At the GGA-PBEsol level, Cl substituting for Si at the coincidence interface of Si-terminated CoSi2(111) with N-terminated WC-type TaN(0001) (one solute atom per 0.86 nm², matched at 7:12 surface cells, rotated by 10.9°, TaN strained by -2.2% and -2.2%) (remark: not checked against measurements; an idealized interface, with no sites tried inside the TaN; a lower structure may exist; the clean interface may be only metastable) shows a segregation energy from a substitutional site in bulk CoSi2 (negative if bound) (most stable site) of -0.94 eV.
At the r²SCAN level, substitutional Ag on the Si site at the Si-terminated CoSi₂(111)/β-Si₃N₄(0001) coincidence interface (substitutional on Si (0.7 Å from the interface plane, one solute per 0.49 nm²), 4:1 commensurate cells, misorientation 0°, Si₃N₄ strains -1.2% and -1.2%) (remark: not checked against measurements; an idealized interface, with no sites tried inside the Si3N4; depends on the coverage, as the cell is narrow) shows a segregation energy from a substitutional site in bulk CoSi2 (negative if bound) of -0.08 eV.
At the GGA-PBEsol level, S substituting for Co at the coincidence interface of Si-terminated CoSi2(111) with N-terminated wurtzite AlN(000-1) (Γ = 1/1.10 atoms/nm², 9:13 interface supercell, twisted by 13.9°, AlN lattice strained 0.7% and 0.7%) (remark: not checked against measurements; an idealized interface, with no sites tried inside the AlN; the solute relaxes over 1 Å off that site) shows a segregation energy from a substitutional site in bulk CoSi2 (negative if bound) (most stable site) of -0.32 eV.